Computed values

* CaAgSb (Pnma): HSE06 hybrid DFT calculated band gap 0.4 eV
* YMgRh4 (F-43m): r2SCAN meta-GGA electron-phonon-coupling-weighted log-average phonon energy 13.7 meV, defect-free London length λ_L with the r2SCAN functional 53 nm, coherence length ξ of the defect-free superconductor calculated with the r2SCAN functional 271 nm, relative width of the superconducting gap distribution on the Fermi surface (r2SCAN functional) 29 %, r2SCAN product λ⟨ω²⟩ of EPC constant and mean square phonon frequency 135 meV²